Within r²SCAN+rVV10, cubic BaSnO3 (100) covered by ReO3-type ScF3 (100) is found to have a work per unit area to separate the interface into two free surfaces of 0.392 J/m^2, a shortest interfacial contact distance of 2.15 Å and an interfacial dipole of -1.01 eV.
Within r²SCAN+rVV10 with HSE06 band edges, a film of trigonal SrZn2As2 (0001) on hexagonal MoSe2 (0001) is found to have a VBM of SrZn2As2 relative to MoSe2 of 0.719 eV and a CBM of SrZn2As2 relative to MoSe2 of 0.405 eV.
Rh (001)/PbWO4 (101) was studied in r²SCAN+rVV10, where its interfacial distance equals 2.10 Å.
the Zn0.625Cd0.375S0.5625Se0.4375–In0.125Al0.875As0.6875P0.3125 heterointerface, (110) orientation, at the in-plane lattice constant of GaAs was studied in HSE06 + SOC (remark: this method failed a lab check: barrier for electrons), where its CBM of In0.125Al0.875As0.6875P0.3125 relative to Zn0.625Cd0.375S0.5625Se0.4375 equals 0.395 eV.